DFT results

compound & space group & case & method & remark & energy of substitution [eV] \\
\hline
Y2Rh5P2 & P4/mmm, No. 123 & Se_P, substitution level 1/8 & r2SCAN+SOC & doubtful: it includes the strain energy of another functional's geometry & 1.29 \\
ZnTiSiO5 & Cc, No. 9 & Sb_Si, substitution level 1/4 & vdW-DF-cx & doubtful: it includes the strain energy of another functional's geometry & 6.71 \\
ZrF4 & I41/amd & Hf substituting for Zr, 1 in 8 & HSE06 hybrid DFT & doubtful & -0.10 \\
melilite-type Sr2MnGe2O7 & - & N_O (site 2 of 3), substitution level 1/28 & HSE06 hybrid DFT & doubtful: it includes the strain energy of another functional's geometry & 5.55 \\